Calculated properties

Crystal & Symmetry & Case & Theory & Result \\
\hline
Be8SiC5 & P-4m2, no. 115 & - & DFT (r2SCAN) & calculated density 2.63 g/cm^3; E_compound − E_competing phases 39 meV/atom; energy of cohesion 5.48 eV/atom \\
KSrRhNbO6 & Fddd & (111) surface & DFT (PBEsol) & surface energy γ 1.06 J/m² \\
MgAl2Se4 & I-4 & - & hybrid DFT (HSE06) & computed Eg^dir 3.78 eV; computed band-gap energy (incl. SOC) 3.65 eV \\
Sr5CoP4 & P-1, no. 2 & - & DFT (r2SCAN) & calculated density 3.45 g/cm^3; E_compound − E_competing phases 65 meV/atom; energy of cohesion 3.82 eV/atom; density of states at the Fermi level 0.12 per eV per atom \\